Simulation summary

[r²SCAN shifted to the HSE06 gap] monoclinic Li₂ZrGeSe₄ (P2/m): theoretical absorption onset energy minus bandgap = 1.08 eV, absorption threshold for vertical transitions at α = 10 μm⁻¹ = 1.93 eV, 589 nm absorption coefficient due to k-conserving transitions = 23 per μm, ideal PCE at 0.5 μm absorber thickness (direct transitions only) = 4.4 %